Ca3LaMg8 (R3m, #160) by r2SCAN → electron occupation of the 5d subshell per lanthanum atom 3.1, La 5d-band center vs. EF (occupied states) -1.08 eV, electron occupation of the 4f subshell per lanthanum atom 0.1, La 4f-band center vs. EF (occupied states) -0.60 eV